Formula, Space group, System, observed, Functional, Remark, Result
Bi₄LuYLi₆, C2/m, -, -, HISS, doubtful, mean electron effective mass 0.35 m_e
molybdenum (Mo), Im3̄m, -1.6% biaxial strain in the (110) plane, "Mo (bcc, Im-3m): electron–phonon coupling constant 0.41 (by McMillan's formula, Coulomb pseudopotential taken as 0.13)", r2SCAN, -, electron-phonon coupling constant λ 0.416; electrons' mean free path at 300 K 13.62 nm
TePBr, P3m1, -, -, r2SCAN+D3(BJ), -, mean electron effective mass 0.27 m_e
CaBa₂Na₃P₂As, Amm2, on the lattice of Na3Ba2CaP2Sb, -, r2SCAN, -, lowest optical phonon at the zone centre (negative if imaginary) 61.78 cm⁻¹; mean electronic relative permittivity 7.473; long-wavelength refractive index (mean over directions) 2.734
Zr₂SSe₂Te, Cm, "-1.5% uniaxial strain along [010], other dimensions held", -, r2SCAN+D3(BJ)-ATM, -, "density of states within about 0.2 eV of the Fermi level 0.078 states/eV per atom; energy relative to the unstrained cell 2.116 meV/atom; uniaxial stress, positive in tension -1.578 GPa"
AgCuSrGeSSe₃, P1, -, -, PBEsol, -, volume 22.9 Å³/atom
NbLi₃Se₃Te, R3m, -, -, PBEsol, -, elastic constant C33 11.43 GPa; elastic constant C44 8.26 GPa; Poisson's ratio (Hill average) 0.286; longitudinal speed of sound in a polycrystal 2.205 km/s; transverse speed of sound in a polycrystal 1.208 km/s; elastic Debye temperature 127.9 K
Sn₃HgPb₂Se₆, C2/m, -3% uniaxial strain along [010], -, r2SCAN, -, longest distance from Sn to its first shell of neighbours 3.482 Å; mean transverse strain 0.891 %